compound & space group & theory & net magnetic moment μ [μ_B/atom] \\
\hline
TlSr4Al2O9 & I4/mmm & DFT-r2SCAN & 0.03 \\